monoclinic zirconia (P2_1/c), Ag incorporated on the Zr sublattice (AgZr); r²SCAN; QTAIM charge of the Ag atom with the defect in the +1 charge state 1.24 e